{"compound": "Br-precovered Mo(321) (7.2 Br per nm²) with adsorbed NH₂", "system": "slab cell with a surface area of 1.11 nm²", "method": "rev-vdW-DF2", "q_ads (Bader) [e]": -0.45, "adsorption-induced work function change [eV]": -0.04, "highest harmonic wavenumber of the adsorbate [cm⁻¹]": 3403}
{"compound": "amorphous Ga-Zn-O with Ga:Zn = 5:1", "system": "O atom (of a hydroxyl; neighbours Ga at 1.94 Å (which has 3 O), Ga at 2.03 Å (6 O), Zn at 2.10 Å (5 O); H at 1.019 Å; 1.02 Å from the defect) at interstitial H (charge -1; as a hydroxyl; nearest metals Zn at 2.5 Å, Ga at 2.5 Å, Ga at 2.6 Å, Ga at 2.6 Å and Ga at 2.8 Å)", "method": "LAK on r2SCAN geometries", "remark": "such values missed their lab check; a learned potential made the glass; metals trap two of the electrons", "¹⁷O quadrupolar coupling constant C_Q [MHz]": 4.31, "EFG tensor asymmetry": 0.67}